substitutional C on the O site plus added H near the a-SiO2/a-InGaZnO4 heterointerface (interface model 2), 3.4 Å into the amorphous InGaZnO4 from interface 2
functional: DFT (r2SCAN)
remark: one site in one model; the passivant doesn't stay bonded at the defect; this method missed its lab check
O-H bond length (charge state +7): 0.978 Å
harmonic O-H stretch wavenumber (charge state +7): 3466 cm-1
anharmonic O-H stretch wavenumber (charge state +7): 3207 cm-1
harmonic O-D stretch wavenumber (charge state +7): 2523 cm-1
anharmonic O-D stretch wavenumber (charge state +7): 2387 cm-1